Simulation summary

[r2SCAN on HSE06 geometries] wurtzite gallium(III) nitride, As–F defect pair (As(N)–F(N)), charge +1, spin 1/2, about C1 symmetry, nucleus: Ga with 4 N at 1.93 to 1.95 Å, 5.1 Å from the atom with the most spin (remark: this charge is never the stable one): quadrupole coupling eQVzz/h of ⁶⁹Ga = -5.49 MHz, net spin on the atom (in its Voronoi cell) = 0.008 electrons